DFT results

Crystal  Symmetry  Case  Theory  Result
Cr$_3$Al$_3$Li$_4$Sb$_2$O$_{16}$  Cm  -  r2SCAN+U  theoretical least direct gap 3.23 eV; theoretical band gap with spin-orbit coupling 3.03 eV
Zn$_3$NiY$_3$Ge$_2$  P$\bar{6}$2m  -  DFT-r2SCAN  reflectance at 58.4 nm by TDDFT 0.80 %; reflectance at 30.4 nm by TDDFT 1.54 %; depth of absorption at 58.4 nm by TDDFT 38.5 nm; depth of absorption at 30.4 nm by TDDFT 15.9 nm
MoCr$_3$La$_2$Sr$_2$O$_{12}$  C2/m  start: HSE06  spin-polarised G0W0@HSE06  margin from the conduction edge up to the lowest empty d level by G0W0 from HSE06 0.00 eV
LiNbO3-type ZnGeO3  R3c  -  r2SCAN+rVV10  magnetic moment 0.00 μB per atom